Calculated properties

* monoclinic Ga2S3 [Cc, #9], temperature: 300, bands: hse06, carriers: electrons, doping: 19: strained cells' stresses (r²SCAN) longitudinal modulus M passed to AMSET 73 GPa
* scandium molybdenum carbide (ScMoC2) [P63/mmc, #194]: PBEsol modulus of rigidity (G) 115 GPa, Young's modulus of elasticity 302 GPa